## Al1 Ni1 (C2/m, monoclinic), constrained to the AlCu lattice
GGA-PBE results
average nearest-neighbor distance ⟨dNN⟩: 2.510 Å
mean bond length between the Ni site and its 12 nearest neighbours: 2.716 Å

## CdHg4ZnSe6 (Cm), on the lattice of CdHg4ZnS6
GGA-PBEsol results
average nearest-neighbor distance ⟨dNN⟩: 2.463 Å
mean bond length between the Se site and its 4 nearest neighbours: 2.567 Å

## Au1 Cs2 I6 Sc1 (P4/mmm, tetragonal), constrained to the Cs₂AuAlI₆ lattice
r²SCAN results
average nearest-neighbor distance ⟨dNN⟩: 3.075 Å
mean bond length between the Sc site and its 6 nearest neighbours: 2.856 Å

## Al1 As1 B1 N1 (Pmm2, orthorhombic), constrained to the AlBNP lattice
GGA-PBEsol results
average nearest-neighbor distance ⟨dNN⟩: 1.775 Å
mean bond length between the As site and its 2 nearest neighbours: 2.070 Å

## Au1 Cu1 Sn8 (C222, orthorhombic), +1.6% strain along the [010] axis, no transverse cell relaxation
GGA-PBE results
average nearest-neighbor distance ⟨dNN⟩: 2.834 Å
shortest bond length from Sn to its first coordination sphere: 2.822 Å
maximum first-shell Sn–neighbour separation r_max: 3.166 Å

## Al1 B1 Ga2 N4 (Pm, monoclinic), -3% (001) biaxial strain, out-of-plane dimension fixed
GGA-PBEsol results
average nearest-neighbor distance ⟨dNN⟩: 1.719 Å
shortest bond length from N to its first coordination sphere: 1.556 Å
maximum first-shell N–neighbour separation r_max: 1.900 Å

## ordered In₀.₂₅Ga₀.₂₅Al₀.₅N (P-42m, tetragonal), +1.6% strain along the [001] axis, no transverse cell relaxation
GGA-PBEsol results
average nearest-neighbor distance ⟨dNN⟩: 1.955 Å
shortest bond length from Al to its first coordination sphere: 1.923 Å
maximum first-shell Al–neighbour separation r_max: 1.923 Å

## ScNi2 (Fd-3m), +1.8% shear strain between [110] and [001]
GGA-PBEsol results
average nearest-neighbor distance ⟨dNN⟩: 2.532 Å
shortest bond length from Sc to its first coordination sphere: 2.802 Å
maximum first-shell Sc–neighbour separation r_max: 2.963 Å